formula	space group	system	theory	remark	result
RbBrF	I4/mmm, tetragonal	-	r2SCAN	-	lowest optical phonon frequency at Γ (imaginary shown as negative) 41.32 cm⁻¹
BaCu2Al	R-3m, rhombohedral	+1.5% uniaxial deformation along [0001]	PBEsol	-	lowest optical phonon frequency at Γ (imaginary shown as negative) 54.18 cm⁻¹
AgCuF6	R-3	+2.4% biaxial strain in the (11-20) plane	HISS	without LO-TO splitting	maximum zone-center phonon frequency (no LO-TO splitting) 604 cm⁻¹
Sr2TiPbO6	C2/m, monoclinic	-	HISS	-	volume 13 Å³ per atom
NaLa2RuO6	C2/m	-	BLYP	not the ground state	calculated VBM–CBM gap 0.4 eV
Pt4Ag	I4/m	on the lattice of Pt4Cu	r2SCAN+D3(BJ)	-	DOS near EF (about ±0.2 eV) 1.147 states/eV per atom
MoO2F2	Pmc21, orthorhombic	-	rVV10	-	calculated VBM–CBM gap 2.6 eV
Ag2ZnPbTe4	I-42m, tetragonal	under an applied pressure of 1 GPa	HSE06	-	calculated VBM–CBM gap 0.0 eV
LiMg2NTe	P4/mmm, tetragonal	-	HLE16	-	directionally averaged hole effective mass (harmonic mean) 0.524 m_e
TaAu	P4/nmm	-	PBEsol	-	volume 17 Å³ per atom
LaYRu4	F-43m, cubic	-	vdW-DF-cx	doubtful: it includes the strain energy of another functional's geometry	formation energy -0.2 eV atom⁻¹
Cd4SnS5	I4/mmm, tetragonal	under an applied pressure of 2 GPa	PBEsol	without LO-TO splitting	maximum zone-center phonon frequency (no LO-TO splitting) 273 cm⁻¹
Pb4CdTe5	R-3m, rhombohedral	-	PET-OMAD-S (machine-learned potential)	-	volume 32 Å³ per atom
Cu3AsSe4	P-43m, cubic	-	HSEsol	without LO-TO splitting	maximum zone-center phonon frequency (no LO-TO splitting) 254 cm⁻¹
MgYPdCu	F-43m, cubic	-	LDA	-	stiffness matrix element C44 22.94 GPa; Poisson's ratio (Voigt–Reuss–Hill average) 0.387; longitudinal acoustic velocity (polycrystalline average) 4.389 km/s; transverse sound velocity vt of the polycrystalline aggregate 1.885 km/s; θD^el 244.4 K
HgZn4Se2Te3	R3m, rhombohedral	-2.4% uniaxial deformation along [11-20]	PBEsol	-	lowest optical phonon frequency at Γ (imaginary shown as negative) 17.93 cm⁻¹